{"formula": "monoclinic Sn₂GePb₅", "sg": "Pm, no. 6", "xc": "DFT-PBEsol", "remark": "without LO-TO splitting", "highest zone-center phonon [cm⁻¹]": 168}